DFT (PBE) run on ordered YCI0.25Br0.75, 2D sheet finished: alloy formation energy referenced to the corresponding YCBr and YCI sheets = 0.870 meV per atom